Computed values

hydroxyl-covered (0001) face of alpha-Al2O3 bearing 15.3 bridged OH groups per square nanometre, N atom (in a molecule with no bond to the surface; bonded to C and N; accepting 2 H bonds from O) of intact adsorbed 1,2,4-triazole, coverage 0.73 per nm²; r2SCAN+rVV10; bond distance R(N–C) 1.33 Å; interatomic distance between bonded N atoms 1.35 Å; shortest HB length r_HB (H to acceptor, accepted from O–H) 2.05 Å; height above the topmost non-hydrogen atom of the adsorbate-free surface 2.6 Å